{"formula": "Al3GaP4", "sg": "P-43m, No. 215", "case": "Li interstitial, alloy with ordered site occupancies", "xc": "r2SCAN", "QTAIM charge of the Li atom with the defect in the +1 charge state [e]": 0.86}